First-principles data

Ag2HgGeS2Se2 in Fmm2, Bi substituting for Se, 1 in 8 by MACE-MPA-0+D3(BJ) (machine-learned potential) -> ΔE_sub 0.90 eV
Ru-Al compound RuAl₂ in I4/mmm, tetragonal, substitutional bismuth on the aluminum site, 1 in 18 by HSE06 (remark: doubtful: it includes the strain energy of another functional's geometry) -> ΔE_sub 4.42 eV
SbAsS3 in Pnma, Bi substituting for Sb, 1 in 8 by r2SCAN+D3(BJ) (remark: doubtful: the cells may differ in a second way, such as a distortion that only some of them made, so their differences needn't come from the stated change) -> ΔE_sub -0.37 eV
tetragonal cadmium diarsenide in I4122, No. 98, Au dopant on a Cd site (AuCd), 1 in 8 by SG4 -> ΔE_sub 0.85 eV
rhombohedral PdAl4Si in R-3m, No. 166, Zn dopant on an Al site (ZnAl) (4-fold site), 1 in 16 by PBEsol (remark: doubtful) -> ΔE_sub 0.24 eV
hexagonal Zr2PdAl3 in P63/mmc, No. 194, Au dopant on a Pd site (AuPd), 1 in 6 by PET-OMAD-S (machine-learned potential) -> ΔE_sub 0.41 eV
Ga8As3Sb5 in Amm2, Se substituting for Sb (site 3 of 4), 1 in 10 by optB86b-vdW (remark: doubtful: it includes the strain energy of another functional's geometry) -> ΔE_sub -0.32 eV
fluorite-type cobalt disilicide in Fm-3m, No. 225, Cr dopant on a Si site (CrSi), 1 in 16 by SevenNet-l3i5 (machine-learned potential) -> ΔE_sub 1.41 eV
GaPSSe3 in P1, Te substituting for S, 1 in 6 by HSE06 -> ΔE_sub 0.74 eV
orthorhombic Ta3B4 in Immm, No. 71, In dopant on a Ta site (InTa) (7-fold site), 1 in 15 by PBEsol -> ΔE_sub 4.41 eV
tetragonal TiVMo6 in P4/mmm, No. 123, Zr dopant on a vanadium site (Zr_V), 1 in 4 by r2SCAN -> ΔE_sub 0.75 eV
tetragonal Co4PdSe8 in I-4m2, No. 119, Al dopant on a Co site (AlCo), 1 in 8 by PET-OMat-S (machine-learned potential) -> ΔE_sub -0.74 eV
rhombohedral KScTl2I6 in R3, No. 146, Cl dopant on an I site (ClI) (site 1 of 2), 1 in 18 by r2SCAN -> ΔE_sub -0.99 eV
Sc4AsTe3 in I4/mmm, Br substituting for Te (site 1 of 2), 1 in 12 by PET-MAD-S 1.6 (machine-learned potential) -> ΔE_sub 0.22 eV
tetragonal Pd9Ag2Sn in P4/mmm, No. 123, Cd dopant on a Sn site (CdSn), 1 in 4 by HSE06 -> ΔE_sub 1.13 eV
La5Sn3O in Fmmm, F substituting for O, 1 in 4 by r2SCAN -> ΔE_sub 0.54 eV
monoclinic Ba3In2Sn3 in P21/m, No. 11, Bi dopant on a Sn site (BiSn) (9-fold site), 1 in 12 by PBEsol -> ΔE_sub -0.22 eV
CaYIr4 in F-43m, Lu substituting for Y, 1 in 4 by PET-OMat-S (machine-learned potential) -> ΔE_sub 0.00 eV
rhombohedral Rb2AuCl in R-3m, No. 166, Se dopant on a Cl site (SeCl), 1 in 7 by PET-OMat-S (machine-learned potential) -> ΔE_sub 2.52 eV
In2Ga3P2Sb3 in Cm, Mg substituting for In (next to 2 P and 2 Sb), 1 in 6 by PBEsol (remark: doubtful) -> ΔE_sub -0.38 eV
tetragonal CaCuO2 in P4/mmm, No. 123, Sc dopant on a Cu site (ScCu), 1 in 8 by r2SCAN -> ΔE_sub -5.07 eV
tetragonal cobalt distannide in I4/mcm, No. 140, Au dopant on a Co site (AuCo), 1 in 8 by r2SCAN+rVV10 -> ΔE_sub 0.27 eV
monoclinic Ge5Si7 in P2, No. 3, Bi dopant on a Ge site (BiGe) (site 1 of 3), 1 in 10 by r2SCAN+SOC -> ΔE_sub 1.70 eV
tetragonal YSc4Pd5 in P4/mmm, No. 123, Au dopant on a Pd site (AuPd) (site 2 of 3), 1 in 20 by r2SCAN+SOC (remark: doubtful: it includes the strain energy of another functional's geometry) -> ΔE_sub -0.05 eV